Computed values

compound	space group	case	experiment	theory	remark	result
fcc Au(110)/tetragonal CuInSe$_{2}$(110)	-	-	Au on CuInSe2: Schottky barrier for holes = 0.6 eV (effective barrier height, SXPS); Au on CuInSe2 (chalcopyrite): Schottky barrier for electrons = 0.47 eV (effective barrier height, C/V)	r²SCAN+rVV10 with HSE06 band edges	this method failed a lab check: a barrier's change between two metals on one substrate	n-type Schottky barrier 0.106 eV; p-type Schottky barrier 0.636 eV
orthorhombic FeAl$_{6}$(001)/rhombohedral MoS$_{2}$(0001)	-	-	-	r²SCAN+rVV10 with HSE06 band edges	this method failed a lab check: a barrier's change between two metals on one substrate	n-type Schottky barrier 0.494 eV; p-type Schottky barrier 0.917 eV
Ccce AuSn4(001) on P21/c As2Se3(010)	-	-	-	r²SCAN+rVV10	this method failed a lab check: work of separation	work per unit area to separate the interface into two free surfaces 0.380 J/m²
α-Al(110)/cubic Cu$_{3}$NbS$_{4}$(110), coincidence cell 3	-	-	-	r²SCAN+rVV10	-	minimum distance across the interface d$_{min}$ 2.30 Å; interfacial dipole -0.164 eV
cubic TiN(100)/orthorhombic BaBr$_{2}$(100)	-	-	-	r²SCAN+rVV10 with HSE06 band edges	this method failed a lab check: a barrier's change between two metals on one substrate	n-type Schottky barrier 0.634 eV; p-type Schottky barrier 4.56 eV
Fm-3m LaN(100) on Cmcm Ta3N5(110)	-	-	-	r²SCAN+rVV10	-	work per unit area to separate the interface into two free surfaces 1.63 J/m²; minimum distance across the interface d$_{min}$ 2.02 Å; interfacial dipole -2.64 eV
γ-Sr$_{2}$GeSe$_{4}$(100)/ferroelectric orthorhombic ZrO$_{2}$(110) interface, coincidence cell 2	-	-	-	r²SCAN+rVV10 with HSE06 band edges	-	VBO (Sr$_{2}$GeSe$_{4}$ − ZrO$_{2}$) 1.57 eV; CBO (Sr$_{2}$GeSe$_{4}$ − ZrO$_{2}$) -1.30 eV
bcc Li(110)/antifluorite Rh$_{2}$P(110), coincidence cell 3	-	-	-	r²SCAN+rVV10	-	work per unit area to separate the interface into two free surfaces 2.55 J/m²; minimum distance across the interface d$_{min}$ 2.35 Å; Φ(Li) − Φ(Rh$_{2}$P) -1.53 eV
cubic HfN(100)/tetragonal Cs$_{2}$HgO$_{2}$(001), coincidence cell 2	-	-	-	r²SCAN+rVV10	this method failed a lab check: work of separation	work per unit area to separate the interface into two free surfaces 1.95 J/m²
MgI$_{2}$/ZrSe$_{3}$ heterobilayer	-	-	-	r²SCAN+rVV10 with HSE06 band edges	-	CBO (MgI$_{2}$ − ZrSe$_{3}$) 2.06 eV
orthorhombic KCuO$_{2}$(110)/tetragonal BaTiO$_{3}$(110)	-	-	-	r²SCAN+rVV10	-	work per unit area to separate the interface into two free surfaces 0.428 J/m²; minimum distance across the interface d$_{min}$ 2.51 Å; interfacial dipole -1.66 eV
LaPtGe2	Immm	(013) surface	-	r2SCAN meta-GGA	-	electron work function 3.33 eV
P63/mmc Ta2AlC(0001) on Fm-3m ZrC(100)	-	-	-	r²SCAN+rVV10	-	work per unit area to separate the interface into two free surfaces 3.81 J/m²; minimum distance across the interface d$_{min}$ 2.22 Å; Φ(Ta$_{2}$AlC) − Φ(ZrC) 1.07 eV
AlGaN (12.5% Al)/AlGaN (37.5% Al) interface on a (0001) AlN substrate	-	-	-	HSE06 + SOC	-	CBO (Al$_{0.375}$Ga$_{0.625}$N − Al$_{0.125}$Ga$_{0.875}$N) 0.312 eV; calculated bandgap of Al$_{0.125}$Ga$_{0.875}$N 3.58 eV; calculated bandgap of Al$_{0.375}$Ga$_{0.625}$N 4.13 eV
GeSn (12.5% Sn)/SiGe (53.125% Ge) interface on a (001) Si$_{0.5}$Ge$_{0.5}$ substrate	-	-	-	HSE06 + SOC	-	CBO (Si$_{0.46875}$Ge$_{0.53125}$ − Ge$_{0.875}$Sn$_{0.125}$) -0.0749 eV; VBO (Ge$_{0.875}$Sn$_{0.125}$ − Si$_{0.46875}$Ge$_{0.53125}$) 0.746 eV; calculated bandgap of Si$_{0.46875}$Ge$_{0.53125}$ 0.965 eV
orthorhombic Cu$_{2}$GeTe$_{3}$(121)/perovskite YScO$_{3}$(110)	-	-	-	r²SCAN+rVV10	this method failed a lab check: work of separation	work per unit area to separate the interface into two free surfaces 0.841 J/m²